DFT-r2SCAN run on a-In–Ga–Zn–O with cation ratio In:Ga:Zn = 2:1:3, O atom (bonded to 2 In and 2 Zn; 2.52 Å from the defect) at an O vacancy holding two H (charge 0; as two H on metals; the missing O was bonded to 3 In and 1 Zn; nearest metals In at 2.0 Å, Zn at 2.3 Å, In at 2.5 Å, In at 2.5 Å and Zn at 2.6 Å) (remark: not checked against measurements; a learned potential made the glass; with the core hole its sign may differ) finished: initial-state O 1s core-level binding energy shift relative to the O average in the defect-free film = 0.32 eV, initial-state O 1s core-level shift (CLS) from the same atom's binding energy in the pristine structure = 0.03 eV
DFT-r2SCAN run on a-In–Ga–Zn–O with cation ratio In:Ga:Zn = 4:1:1, O atom (bonded to 2 In, 1 Ga and 1 Zn; 3.11 Å from the defect) at an O vacancy (charge 0; the missing O was bonded to 2 In and 1 Ga; nearest metals Ga at 1.6 Å, In at 1.8 Å, In at 2.5 Å, In at 3.3 Å and In at 3.5 Å) (remark: not checked against measurements; a learned potential made the glass; with the core hole its sign may differ) finished: initial-state O 1s core-level binding energy shift relative to the O average in the defect-free film = -0.08 eV, initial-state O 1s core-level shift (CLS) from the same atom's binding energy in the pristine structure = -0.15 eV
DFT-r2SCAN run on InGaZnO4 (amorphous), O atom (bonded to 1 In, 2 Ga and 1 Zn; 3.59 Å from the defect) at interstitial H (charge -1; as H on metal; nearest metals Ga at 1.7 Å, Zn at 1.7 Å, Zn at 2.7 Å, Ga at 3.3 Å and Ga at 3.3 Å) (remark: not checked against measurements; a learned potential made the glass; usually not the lowest form at this charge; includes a lasting rearrangement of the glass; without the cell's charged background, about 0.2 eV higher per unit of positive charge; with the core hole its sign may differ) finished: initial-state O 1s core-level binding energy shift relative to the O average in the defect-free film = 0.41 eV, initial-state O 1s core-level shift (CLS) from the same atom's binding energy in the pristine structure = 0.12 eV
DFT-r2SCAN run on non-crystalline In-Zn oxide of metal composition In:Zn = 2:1, O atom (bonded to 4 In; 2.94 Å from the defect) at an O vacancy holding one H (charge +1; as H on metal; the missing O was bonded to 4 In; nearest metals In at 1.9 Å, In at 2.4 Å, In at 2.4 Å, In at 2.8 Å and Zn at 3.5 Å) (remark: not checked against measurements; a learned potential made the glass; without the cell's charged background, about 0.2 eV higher per unit of positive charge; with the core hole its sign may differ) finished: initial-state O 1s core-level binding energy shift relative to the O average in the defect-free film = 0.32 eV, initial-state O 1s core-level shift (CLS) from the same atom's binding energy in the pristine structure = 0.20 eV
DFT-r2SCAN run on non-crystalline Ga-Zn oxide of metal composition Ga:Zn = 2:1, O atom (bonded to 2 Ga and 1 Zn; 3.44 Å from the defect) at interstitial H (charge -1; as H on metal; nearest metals Zn at 1.6 Å, Ga at 1.8 Å, Ga at 2.9 Å, Zn at 3.1 Å and Zn at 3.2 Å) (remark: not checked against measurements; a learned potential made the glass; usually not the lowest form at this charge; without the cell's charged background, about 0.2 eV higher per unit of positive charge; with the core hole its sign may differ) finished: initial-state O 1s core-level binding energy shift relative to the O average in the defect-free film = 0.19 eV, initial-state O 1s core-level shift (CLS) from the same atom's binding energy in the pristine structure = 0.18 eV
DFT-r2SCAN run on a-In–Ga–Zn–O with cation ratio In:Ga:Zn = 3:2:1, O atom (bonded to 3 In and 1 Zn; 3.25 Å from the defect) at an O vacancy (charge 0; the missing O was bonded to 1 In, 1 Ga and 1 Zn; nearest metals Zn at 1.6 Å, Ga at 1.6 Å, In at 2.2 Å, Ga at 3.2 Å and Ga at 3.7 Å) (remark: not checked against measurements; a learned potential made the glass; with the core hole its sign may differ) finished: initial-state O 1s core-level binding energy shift relative to the O average in the defect-free film = 0.30 eV, initial-state O 1s core-level shift (CLS) from the same atom's binding energy in the pristine structure = -0.09 eV
DFT-r2SCAN run on amorphous In-Ga-Zn oxide (In:Ga:Zn = 1:4:1), O atom (bonded to 2 Ga; to 3 Ga without the defect; 3.18 Å from the defect) at an O vacancy (charge 0; the missing O was bonded to 2 Ga; nearest metals Ga at 1.7 Å, Ga at 1.7 Å, Zn at 2.7 Å, Ga at 2.9 Å and Zn at 3.1 Å) (remark: not checked against measurements; a learned potential made the glass; with the core hole its sign may differ) finished: initial-state O 1s core-level binding energy shift relative to the O average in the defect-free film = 0.21 eV, initial-state O 1s core-level shift (CLS) from the same atom's binding energy in the pristine structure = -0.12 eV
DFT-r2SCAN run on amorphous Ga-Zn oxide (Ga:Zn = 5:1), O atom (bonded to 3 Ga and 1 Zn; 3.92 Å from the defect) at interstitial H (charge -1; as H on metal; nearest metals Ga at 1.6 Å, Zn at 1.9 Å, Ga at 3.0 Å, Ga at 3.2 Å and Ga at 3.2 Å) (remark: not checked against measurements; a learned potential made the glass; usually not the lowest form at this charge; without the cell's charged background, about 0.2 eV higher per unit of positive charge; with the core hole its sign may differ) finished: initial-state O 1s core-level binding energy shift relative to the O average in the defect-free film = 0.39 eV, initial-state O 1s core-level shift (CLS) from the same atom's binding energy in the pristine structure = -0.04 eV
DFT-r2SCAN run on a-In–Ga–Zn–O with cation ratio In:Ga:Zn = 1:3:6, O atom (bonded to 2 Ga and 1 Zn; 2.84 Å from the defect) at an O vacancy holding one H (charge -1; as H on metal; the missing O was bonded to 1 Ga and 3 Zn; nearest metals Ga at 1.8 Å, Zn at 2.0 Å, Zn at 2.0 Å, Zn at 2.6 Å and In at 3.3 Å) (remark: not checked against measurements; a learned potential made the glass; it may ionize in a larger cell; metals trap two of the electrons, and in HSE06 such forms are almost never as stable as charge +1; without the cell's charged background, about 0.2 eV higher per unit of positive charge; with the core hole its sign may differ) finished: initial-state O 1s core-level binding energy shift relative to the O average in the defect-free film = -0.02 eV, initial-state O 1s core-level shift (CLS) from the same atom's binding energy in the pristine structure = 0.13 eV
DFT-r2SCAN run on amorphous In-Zn oxide (In:Zn = 1:2), O atom (bonded to 1 In and 3 Zn; 2.90 Å from the defect) (the higher in shift of 2 such) at an O vacancy holding two H (charge +2; as one H on metal and a hydroxyl; the missing O was bonded to 1 In and 3 Zn; nearest metals Zn at 1.9 Å, Zn at 2.0 Å, In at 2.2 Å, Zn at 2.2 Å and Zn at 2.8 Å) (remark: not checked against measurements; a learned potential made the glass; without the cell's charged background, about 0.2 eV higher per unit of positive charge; with the core hole its sign may differ) finished: initial-state O 1s core-level binding energy shift relative to the O average in the defect-free film = 0.52 eV, initial-state O 1s core-level shift (CLS) from the same atom's binding energy in the pristine structure = -0.19 eV
DFT-r2SCAN run on amorphous In-Ga oxide (In:Ga = 2:1), O atom (bonded to 2 In and 2 Ga; 3.30 Å from the defect) at interstitial H (charge +1; as a hydroxyl; nearest metals In at 2.3 Å, Ga at 2.4 Å, Ga at 2.7 Å, In at 3.0 Å and In at 3.2 Å) (remark: not checked against measurements; a learned potential made the glass; without the cell's charged background, about 0.2 eV higher per unit of positive charge; with the core hole its sign may differ) finished: initial-state O 1s core-level binding energy shift relative to the O average in the defect-free film = 0.69 eV, initial-state O 1s core-level shift (CLS) from the same atom's binding energy in the pristine structure = 0.41 eV
DFT-r2SCAN run on non-crystalline In-Ga oxide of metal composition In:Ga = 3:1, O atom (bonded to 4 In; to 3 In without the defect; 3.57 Å from the defect) at interstitial H (charge -1; as H on metal; nearest metals In at 1.8 Å, In at 2.1 Å, In at 2.3 Å, In at 2.8 Å and In at 3.5 Å) (remark: not checked against measurements; a learned potential made the glass; usually not the lowest form at this charge; without the cell's charged background, about 0.2 eV higher per unit of positive charge; with the core hole its sign may differ) finished: initial-state O 1s core-level binding energy shift relative to the O average in the defect-free film = -0.09 eV, initial-state O 1s core-level shift (CLS) from the same atom's binding energy in the pristine structure = 0.32 eV
DFT-r2SCAN run on amorphous In-Ga-Zn oxide (In:Ga:Zn = 5:1:6), O atom (bonded to 1 In, 1 Ga and 2 Zn; 2.51 Å from the defect) at an O vacancy holding one H (charge -1; as H on metal; the missing O was bonded to 2 In and 2 Zn; nearest metals Zn at 1.8 Å, In at 1.9 Å, In at 1.9 Å, Zn at 2.5 Å and Zn at 3.1 Å) (remark: not checked against measurements; a learned potential made the glass; the structure isn't a minimum in HSE06; metals trap two of the electrons, and in HSE06 such forms are almost never as stable as charge +1; without the cell's charged background, about 0.2 eV higher per unit of positive charge; with the core hole its sign may differ) finished: initial-state O 1s core-level binding energy shift relative to the O average in the defect-free film = 0.25 eV, initial-state O 1s core-level shift (CLS) from the same atom's binding energy in the pristine structure = 0.11 eV
DFT-r2SCAN run on a-In–Ga–Zn–O with cation ratio In:Ga:Zn = 10:1:1, O atom (bonded to 2 In and 1 Ga; to 2 In, 1 Ga and 1 Zn without the defect; 3.19 Å from the defect) at interstitial H (charge +1; as a hydroxyl; nearest metals In at 2.7 Å, In at 2.7 Å, In at 2.9 Å, Zn at 3.1 Å and In at 3.1 Å) (remark: not checked against measurements; a learned potential made the glass; without the cell's charged background, about 0.2 eV higher per unit of positive charge; with the core hole its sign may differ) finished: initial-state O 1s core-level binding energy shift relative to the O average in the defect-free film = -0.23 eV, initial-state O 1s core-level shift (CLS) from the same atom's binding energy in the pristine structure = 0.04 eV
DFT-r2SCAN run on a-In–Ga–Zn–O with cation ratio In:Ga:Zn = 3:1:1, O atom (bonded to 2 In and 1 Ga; 3.96 Å from the defect) at an O vacancy with one H 2.1 Å away (charge -1; as H on metal; the missing O was bonded to 1 In and 3 Zn; the metals nearest to the vacant site are Zn at 1.6 Å, Zn at 1.9 Å, In at 2.0 Å, Zn at 2.7 Å and Zn at 3.3 Å) (remark: not checked against measurements; a learned potential made the glass; it may ionize in a larger cell; metals trap two of the electrons, and in HSE06 such forms are almost never as stable as charge +1; without the cell's charged background, about 0.2 eV higher per unit of positive charge; with the core hole its sign may differ) finished: initial-state O 1s core-level binding energy shift relative to the O average in the defect-free film = -0.11 eV, initial-state O 1s core-level shift (CLS) from the same atom's binding energy in the pristine structure = -0.05 eV
DFT-r2SCAN run on amorphous In2O3, O atom (bonded to 4 In; 3.29 Å from the defect) at an O vacancy holding one H (charge +1; as H on metal; the missing O was bonded to 4 In; nearest metals In at 2.2 Å, In at 2.3 Å, In at 2.3 Å, In at 2.6 Å and In at 3.9 Å) (remark: not checked against measurements; a learned potential made the glass; without the cell's charged background, about 0.2 eV higher per unit of positive charge; with the core hole its sign may differ) finished: initial-state O 1s core-level binding energy shift relative to the O average in the defect-free film = 0.09 eV, initial-state O 1s core-level shift (CLS) from the same atom's binding energy in the pristine structure = 0.02 eV
DFT-r2SCAN run on amorphous In-Ga-Zn oxide (In:Ga:Zn = 1:1:4), O atom (neighbours Ga at 1.83 Å (which has 4 O), Zn at 1.92 Å (4 O), In at 2.09 Å (6 O)), defect-free, quenched sample 6 (remark: not checked against measurements; a learned potential made the glass) finished: initial-state O 1s core-level binding energy shift relative to the O average in the defect-free film = 0.34 eV
DFT-r2SCAN run on amorphous In-Zn oxide (In:Zn = 1:5), O atom (bonded to 3 In and 1 Zn; 2.44 Å from the defect) at an O vacancy (charge +2; the missing O was bonded to 2 In and 2 Zn; nearest metals Zn at 2.3 Å, Zn at 2.4 Å, In at 2.4 Å, In at 2.7 Å and Zn at 2.9 Å) (remark: not checked against measurements; a learned potential made the glass; without the cell's charged background, about 0.2 eV higher per unit of positive charge; with the core hole its sign may differ) finished: initial-state O 1s core-level binding energy shift relative to the O average in the defect-free film = -0.15 eV, initial-state O 1s core-level shift (CLS) from the same atom's binding energy in the pristine structure = 0.08 eV
DFT-r2SCAN run on a-In–Ga–Zn–O with cation ratio In:Ga:Zn = 2:3:1, O atom (bonded to 3 In and 1 Zn; 3.00 Å from the defect) at interstitial H (charge +1; as a hydroxyl; nearest metals Ga at 2.6 Å, Zn at 2.6 Å, In at 2.7 Å, In at 2.7 Å and In at 2.7 Å) (remark: not checked against measurements; a learned potential made the glass; the structure isn't a minimum in HSE06; includes a lasting rearrangement of the glass; without the cell's charged background, about 0.2 eV higher per unit of positive charge; with the core hole its sign may differ) finished: initial-state O 1s core-level binding energy shift relative to the O average in the defect-free film = 0.21 eV, initial-state O 1s core-level shift (CLS) from the same atom's binding energy in the pristine structure = -0.05 eV
DFT-r2SCAN run on a-In–Ga–Zn–O with cation ratio In:Ga:Zn = 1:2:1, O atom (bonded to 1 In, 1 Ga and 1 Zn; 2.57 Å from the defect) at interstitial H (charge +1; as a hydroxyl; nearest metals Ga at 2.3 Å, Ga at 2.4 Å, In at 2.8 Å, Ga at 2.9 Å and In at 3.0 Å) (remark: not checked against measurements; a learned potential made the glass; includes a lasting rearrangement of the glass; without the cell's charged background, about 0.2 eV higher per unit of positive charge; with the core hole its sign may differ) finished: initial-state O 1s core-level binding energy shift relative to the O average in the defect-free film = -0.22 eV, initial-state O 1s core-level shift (CLS) from the same atom's binding energy in the pristine structure = 0.31 eV
DFT-r2SCAN run on a-In–Ga–Zn–O with cation ratio In:Ga:Zn = 2:1:1, O atom (bonded to 1 In, 1 Ga and 1 Zn; 3.73 Å from the defect) at an O vacancy (charge +2; the missing O was bonded to 1 In, 2 Ga and 1 Zn; nearest metals Ga at 2.1 Å, Ga at 2.3 Å, In at 2.7 Å, Ga at 3.0 Å and Zn at 3.0 Å) (remark: not checked against measurements; a learned potential made the glass; includes a lasting rearrangement of the glass; without the cell's charged background, about 0.2 eV higher per unit of positive charge; with the core hole its sign may differ) finished: initial-state O 1s core-level binding energy shift relative to the O average in the defect-free film = -0.26 eV, initial-state O 1s core-level shift (CLS) from the same atom's binding energy in the pristine structure = -0.10 eV
DFT-r2SCAN run on amorphous Ga-Zn oxide (Ga:Zn = 1:2), O atom (bonded to 1 Ga and 3 Zn; 3.91 Å from the defect) at an O vacancy (charge 0; the missing O was bonded to 3 Ga and 1 Zn; nearest metals Ga at 1.6 Å, Ga at 1.7 Å, Ga at 2.1 Å, Zn at 2.4 Å and Ga at 3.1 Å) (remark: not checked against measurements; a learned potential made the glass; with the core hole its sign may differ) finished: initial-state O 1s core-level binding energy shift relative to the O average in the defect-free film = 0.37 eV, initial-state O 1s core-level shift (CLS) from the same atom's binding energy in the pristine structure = 0.07 eV
DFT-r2SCAN run on a-In–Ga–Zn–O with cation ratio In:Ga:Zn = 1:1:2, O atom (bonded to 1 In, 1 Ga and 1 Zn; 3.92 Å from the defect) at an O vacancy holding one H (charge +1; as H on metal; the missing O was bonded to 1 In and 2 Zn; nearest metals Zn at 1.9 Å, Zn at 1.9 Å, In at 2.8 Å, Ga at 3.2 Å and Ga at 3.4 Å) (remark: not checked against measurements; a learned potential made the glass; without the cell's charged background, about 0.2 eV higher per unit of positive charge; with the core hole its sign may differ) finished: initial-state O 1s core-level binding energy shift relative to the O average in the defect-free film = 0.17 eV, initial-state O 1s core-level shift (CLS) from the same atom's binding energy in the pristine structure = 0.08 eV
DFT-r2SCAN run on non-crystalline In-Ga oxide of metal composition In:Ga = 1:5, O atom (bonded to 3 Ga; to 4 Ga without the defect; 2.50 Å from the defect) at an O vacancy holding one H (charge -1; as H on metal; the missing O was bonded to 3 Ga; nearest metals Ga at 1.4 Å, Ga at 1.9 Å, Ga at 2.0 Å, Ga at 3.2 Å and Ga at 3.5 Å) (remark: not checked against measurements; a learned potential made the glass; metals trap two of the electrons, and in HSE06 such forms are almost never as stable as charge +1; without the cell's charged background, about 0.2 eV higher per unit of positive charge; with the core hole its sign may differ) finished: initial-state O 1s core-level binding energy shift relative to the O average in the defect-free film = -0.17 eV, initial-state O 1s core-level shift (CLS) from the same atom's binding energy in the pristine structure = -0.24 eV